Relaxed structures from a DFT study of P on Al's site in Al2O3 (R-3c)

They can include metastable forms, forms that only their symmetry keeps from distorting, and reference structures, such as a clean host or a free molecule. Many lattices were held, and may come from another functional. Learned potentials proposed many of the starting structures, and made any amorphous part.

A supercell with the defect (31 Al, 48 O and 1 P atoms, charge -1, net moment 1 μB), relaxed in r2SCAN:
80
Lattice="4.7596 8.2438 0 9.5191 0 0 4.7596 -2.7479 -8.6642" pbc="T T T"
Al 9.52 0 -8.429
Al 14.288 -0.018 -8.395
Al 11.879 4.123 -8.396
Al 16.671 4.139 -8.396
O 5.696 -1.382 -7.581
O 10.436 -1.365 -7.581
O 7.879 -0.112 -7.58
O 12.604 -0.077 -7.631
O 10.242 1.478 -7.581
O 15.001 1.488 -7.591
O 8.044 2.709 -7.632
O 12.824 2.752 -7.591
O 10.234 4.002 -7.581
O 15.01 4.005 -7.591
O 12.67 5.613 -7.631
O 17.387 5.625 -7.581
Al 7.137 1.37 -6.743
Al 11.897 1.379 -6.743
Al 14.284 5.496 -6.743
Al 9.52 5.495 -6.546
Al 7.149 -1.378 -6.272
Al 11.898 -1.364 -6.272
Al 9.512 2.741 -6.272
Al 14.279 2.748 -6.268
O 4.003 -1.362 -5.539
O 8.697 4.145 -5.541
O 11.1 5.458 -5.539
O 8.8 -1.483 -5.418
O 6.423 0.121 -5.429
O 11.163 0.117 -5.419
O 8.598 1.365 -5.418
O 13.356 1.384 -5.427
O 6.404 2.629 -5.427
O 11.174 2.621 -5.429
O 13.561 4.23 -5.427
O 15.724 5.501 -5.428
Al 4.756 -0.025 -4.617
Al 9.52 0 -4.574
Al 7.164 4.13 -4.617
Al 11.881 4.138 -4.617
Al 7.131 1.383 -4.1
Al 11.912 1.376 -4.101
Al 14.275 5.484 -4.1
P 9.519 5.494 -3.477
O 3.307 -0.01 -3.251
O 5.488 1.303 -3.257
O 12.661 2.839 -3.257
O 7.873 2.871 -3.251
O 5.645 4.103 -3.256
O 12.616 5.384 -3.251
O 8.075 0.022 -3.241
O 10.261 1.24 -3.241
O 10.551 3.926 -3.223
O 7.644 5.388 -3.222
O 14.982 6.984 -3.241
O 10.363 7.177 -3.222
Al 4.759 2.748 -2.42
Al 9.508 2.691 -2.373
Al 7.096 6.909 -2.373
Al 11.954 6.889 -2.373
Al 4.779 0.043 -1.92
Al 9.52 0 -1.925
Al 7.093 4.117 -1.919
Al 11.927 4.085 -1.919
O 1.644 -0.112 -1.082
O 6.423 -0.099 -1.05
O 4.027 1.496 -1.084
O 8.794 1.478 -1.082
O 6.211 2.739 -1.084
O 4.043 4.007 -1.084
O 8.782 4 -1.101
O 6.394 5.61 -1.051
O 11.183 5.604 -1.101
O 8.595 6.883 -1.1
O 13.362 6.876 -1.082
O 10.984 2.732 -1.05
Al 9.519 5.496 -0.271
Al 2.379 1.365 -0.22
Al 7.149 1.377 -0.22
Al 4.753 5.502 -0.22

A supercell with the defect (31 Al, 48 O and 1 P atoms, charge -1, net moment 1 μB), relaxed in HSE06:
80
Lattice="4.7596 8.2438 0 9.5191 0 0 4.7596 -2.7479 -8.6642" pbc="T T T"
Al 9.52 0 -8.429
Al 14.289 -0.019 -8.394
Al 11.878 4.123 -8.394
Al 16.671 4.139 -8.394
O 5.696 -1.381 -7.58
O 10.437 -1.364 -7.581
O 7.879 -0.113 -7.58
O 12.605 -0.077 -7.631
O 10.241 1.478 -7.581
O 15.002 1.488 -7.592
O 8.043 2.71 -7.632
O 12.825 2.752 -7.593
O 10.234 4.001 -7.58
O 15.01 4.005 -7.591
O 12.669 5.612 -7.631
O 17.386 5.625 -7.58
Al 7.137 1.369 -6.744
Al 11.897 1.379 -6.745
Al 14.285 5.496 -6.744
Al 9.52 5.495 -6.543
Al 7.149 -1.378 -6.27
Al 11.899 -1.364 -6.27
Al 9.511 2.742 -6.27
Al 14.279 2.748 -6.268
O 4.002 -1.366 -5.535
O 8.7 4.146 -5.537
O 11.098 5.461 -5.535
O 8.801 -1.483 -5.418
O 6.422 0.122 -5.429
O 11.163 0.117 -5.419
O 8.597 1.364 -5.418
O 13.356 1.384 -5.427
O 6.404 2.628 -5.427
O 11.175 2.621 -5.429
O 13.56 4.23 -5.427
O 15.724 5.5 -5.428
Al 4.755 -0.025 -4.619
Al 9.52 0 -4.576
Al 7.164 4.13 -4.62
Al 11.88 4.139 -4.619
Al 7.13 1.383 -4.099
Al 11.912 1.377 -4.1
Al 14.275 5.483 -4.099
P 9.518 5.495 -3.466
O 3.307 -0.01 -3.252
O 5.488 1.302 -3.257
O 12.66 2.84 -3.257
O 7.873 2.871 -3.251
O 5.646 4.104 -3.257
O 12.616 5.384 -3.251
O 8.075 0.023 -3.242
O 10.261 1.239 -3.241
O 10.547 3.932 -3.223
O 7.651 5.388 -3.223
O 14.981 6.984 -3.241
O 10.36 7.172 -3.224
Al 4.759 2.749 -2.422
Al 9.509 2.69 -2.374
Al 7.096 6.908 -2.374
Al 11.954 6.89 -2.374
Al 4.78 0.042 -1.92
Al 9.52 0 -1.924
Al 7.093 4.117 -1.92
Al 11.926 4.085 -1.919
O 1.644 -0.113 -1.082
O 6.424 -0.099 -1.051
O 4.028 1.496 -1.085
O 8.795 1.478 -1.082
O 6.211 2.739 -1.084
O 10.984 2.731 -1.051
O 4.043 4.007 -1.084
O 8.782 3.999 -1.102
O 6.394 5.61 -1.052
O 11.183 5.604 -1.102
O 8.595 6.883 -1.102
O 13.362 6.876 -1.082
Al 9.52 5.496 -0.274
Al 2.379 1.365 -0.221
Al 7.149 1.377 -0.221
Al 4.753 5.502 -0.221

A supercell with the defect (31 Al, 48 O and 1 P atoms, charge -1, net moment 1 μB), relaxed in PBEsol:
80
Lattice="4.7596 8.2438 0 9.5191 0 0 4.7596 -2.7479 -8.6642" pbc="T T T"
Al 9.52 0 -8.427
Al 14.288 -0.019 -8.394
Al 11.879 4.124 -8.394
Al 16.671 4.139 -8.394
O 5.693 -1.385 -7.576
O 10.438 -1.365 -7.582
O 7.878 -0.113 -7.58
O 12.605 -0.081 -7.627
O 10.242 1.48 -7.581
O 15.002 1.49 -7.595
O 8.047 2.711 -7.628
O 12.826 2.751 -7.596
O 10.233 4.005 -7.576
O 15.008 4.005 -7.595
O 12.665 5.614 -7.626
O 17.39 5.625 -7.576
Al 7.136 1.37 -6.746
Al 11.898 1.379 -6.746
Al 14.284 5.495 -6.745
Al 9.52 5.495 -6.548
Al 7.148 -1.377 -6.266
Al 11.899 -1.366 -6.266
Al 9.513 2.742 -6.266
Al 14.279 2.748 -6.271
O 4.004 -1.376 -5.519
O 8.708 4.153 -5.522
O 11.088 5.464 -5.52
O 8.8 -1.484 -5.417
O 6.423 0.126 -5.433
O 11.164 0.117 -5.418
O 8.597 1.365 -5.417
O 13.356 1.382 -5.429
O 6.405 2.629 -5.429
O 11.178 2.618 -5.432
O 13.559 4.23 -5.429
O 15.719 5.499 -5.432
Al 4.758 -0.022 -4.617
Al 9.52 0 -4.575
Al 7.16 4.13 -4.618
Al 11.882 4.135 -4.617
Al 7.13 1.383 -4.099
Al 11.912 1.376 -4.099
Al 14.275 5.484 -4.099
P 9.518 5.495 -3.469
O 3.31 -0.008 -3.251
O 5.486 1.304 -3.259
O 12.663 2.841 -3.259
O 7.87 2.873 -3.25
O 5.646 4.102 -3.259
O 8.077 0.024 -3.241
O 10.262 1.237 -3.24
O 10.553 3.915 -3.239
O 7.635 5.392 -3.239
O 12.616 5.381 -3.25
O 14.98 6.984 -3.241
O 10.371 7.185 -3.239
Al 4.759 2.749 -2.42
Al 9.507 2.691 -2.378
Al 7.098 6.91 -2.378
Al 11.953 6.887 -2.378
Al 4.78 0.042 -1.922
Al 9.52 0 -1.922
Al 7.094 4.117 -1.922
Al 11.926 4.085 -1.921
O 1.644 -0.112 -1.079
O 6.424 -0.103 -1.052
O 4.027 1.497 -1.084
O 8.794 1.478 -1.08
O 6.21 2.738 -1.084
O 10.981 2.733 -1.051
O 4.044 4.006 -1.084
O 8.78 3.996 -1.103
O 6.397 5.612 -1.053
O 11.188 5.604 -1.103
O 8.593 6.887 -1.102
O 13.363 6.876 -1.08
Al 9.52 5.496 -0.284
Al 2.378 1.366 -0.221
Al 7.148 1.376 -0.222
Al 4.754 5.502 -0.222

A supercell with the defect (31 Al, 48 O and 1 P atoms, charge -1, net moment 1 μB), relaxed in RPBE:
80
Lattice="4.7596 8.2438 0 9.5191 0 0 4.7596 -2.7479 -8.6642" pbc="T T T"
Al 9.52 0 -8.428
Al 14.288 -0.02 -8.393
Al 11.878 4.124 -8.393
Al 16.672 4.139 -8.393
O 5.689 -1.386 -7.577
O 10.434 -1.365 -7.582
O 7.88 -0.11 -7.581
O 12.607 -0.077 -7.627
O 10.244 1.476 -7.581
O 15.004 1.486 -7.596
O 8.042 2.712 -7.628
O 12.822 2.751 -7.596
O 10.234 4.01 -7.576
O 15.01 4.008 -7.595
O 12.668 5.61 -7.627
O 17.394 5.621 -7.576
Al 7.136 1.37 -6.745
Al 11.898 1.379 -6.746
Al 14.284 5.495 -6.745
Al 9.52 5.495 -6.544
Al 7.148 -1.377 -6.266
Al 11.899 -1.366 -6.266
Al 9.514 2.742 -6.266
Al 14.279 2.748 -6.272
O 4.001 -1.375 -5.518
O 8.708 4.15 -5.52
O 11.091 5.466 -5.518
O 8.798 -1.48 -5.417
O 6.421 0.122 -5.433
O 11.162 0.113 -5.418
O 8.601 1.365 -5.417
O 13.36 1.382 -5.429
O 6.403 2.633 -5.429
O 11.176 2.621 -5.433
O 13.557 4.227 -5.429
O 15.723 5.499 -5.432
Al 4.757 -0.023 -4.618
Al 9.52 0 -4.575
Al 7.161 4.13 -4.619
Al 11.881 4.136 -4.618
Al 7.131 1.383 -4.099
Al 11.912 1.376 -4.099
Al 14.275 5.483 -4.099
P 9.518 5.495 -3.47
O 3.306 -0.008 -3.251
O 5.488 1.307 -3.259
O 12.664 2.837 -3.259
O 7.872 2.869 -3.251
O 5.642 4.102 -3.259
O 12.618 5.384 -3.251
O 8.073 0.024 -3.241
O 10.264 1.24 -3.24
O 10.549 3.915 -3.241
O 7.636 5.396 -3.241
O 14.982 6.981 -3.241
O 10.374 7.181 -3.241
Al 4.759 2.749 -2.42
Al 9.506 2.691 -2.377
Al 7.098 6.911 -2.377
Al 11.954 6.886 -2.377
Al 4.781 0.042 -1.922
Al 9.52 0 -1.922
Al 7.094 4.118 -1.922
Al 11.925 4.084 -1.921
O 1.643 -0.109 -1.08
O 6.422 -0.099 -1.052
O 4.025 1.493 -1.085
O 8.792 1.475 -1.08
O 6.215 2.738 -1.084
O 10.985 2.733 -1.051
O 4.042 4.011 -1.084
O 8.778 4 -1.103
O 6.395 5.609 -1.053
O 11.186 5.6 -1.103
O 8.598 6.887 -1.102
O 13.366 6.876 -1.08
Al 9.52 5.496 -0.284
Al 2.378 1.366 -0.221
Al 7.148 1.376 -0.221
Al 4.754 5.502 -0.221
